{"compound": "Ca3ZnAl3 intermetallic", "space_group": "No. 12", "method": "r2SCAN meta-GGA", "elastic constant (C11) [GPa]": 76.5, "elastic constant (C12) [GPa]": 28.1, "elastic constant (C13) [GPa]": 26.6, "elastic constant (C22) [GPa]": 66.1, "elastic constant (C23) [GPa]": 31.3, "elastic constant (C33) [GPa]": 77.0}
{"compound": "silver mercury tin telluride (Ag2HgSnTe4)", "space_group": "No. 121", "method": "HSE06 hybrid DFT", "calculated least direct gap [eV]": 0.27, "calculated band gap with spin-orbit coupling [eV]": 0.00}